Crystal & Space group & Case & Theory & Remark & Result \\
\hline
Ta₃Y₂S₆ & R32 & - & PET-MAD-S 1.6 (machine-learned potential) & - & shear modulus (Hill average) 69.70 GPa; Young's modulus (Hill average) 173.2 GPa; elastic constant C11 183.6 GPa; elastic constant C12 63.91 GPa; elastic constant C13 74.17 GPa; elastic constant C33 222.2 GPa \\
Ba₂RhPdSn₄ & Amm2 & (100) biaxial strain, ε = +1.5% & DFT (r2SCAN) & - & volume 27.7 Å³/atom \\
CoNi₁₂Ga₃ & P4/mmm & - & DFT-PBEsol & - & net moment 0.37 μB/atom \\
Tl₃SeO₃F₃ & R3m & - & revPBE0 & - & computed band gap 3.67 eV \\
Ga3AlPAs3 & Pmm2 & -3% uniaxial strain along [100] & PBEsol+D3(BJ) & - & computed band gap 0.81 eV \\
Cu4CdHgSn2Se4Te4 & Amm2 & - & PET-OMat-S (machine-learned potential) & - & bulk modulus 47 GPa \\
Chevrel-phase NpMo6Se8 & R-3 & - & hybrid DFT (HSE06) & doubtful & computed band gap 0.21 eV \\
I₂Br & C2 & uniaxial strain ∥ [100]: -0.5% & SOGGA & - & mean electron mass 0.72 m_e \\